Calculations on BeCdO2 (I-42d) (-2% uniaxial strain parallel to [100]) with MACE-MPA-0 (machine-learned potential) yield a volume of 10.8 Å³/atom.
With PET-OMAD-S (machine-learned potential), we obtain for TiSi4C5 (Imm2) a K_0 of 199 GPa.
Calculations on PtAuBi3 (P21/m) with PBEsol yield an enthalpy of formation of -0.14 eV per atom.
With MACE-MPA-0 (machine-learned potential), we obtain for YCuO3 (R-3c) an enthalpy of formation of -2.10 eV per atom.
Calculations on In3AlAs4 (R3m) (+2.4% uniaxial strain parallel to [11-20]) with PET-OMat-S+D3(BJ) (machine-learned potential) yield a min. optical phonon freq. at Γ (imag. as negative) of 33.93 cm⁻¹.
Calculations on ZnIn3AsTe4 (P1) (at the lattice parameters of ZnIn3AsSe4) with PBEsol (remark: doubtful) yield an average ε_∞ of 13.16 and a n_avg (long-wavelength limit, mean over directions) of 3.628.
With PET-OMat-S (machine-learned potential), we obtain for Ti4AuCu (P4/mmm) (remark: without LO-TO splitting) a highest Γ-point phonon frequency of 295 cm⁻¹.
With optB88-vdW, we obtain for Cu2Al (I4/mmm) (on the lattice of Au2Al) (remark: without LO-TO splitting) a highest Γ-point phonon frequency of 142 cm⁻¹.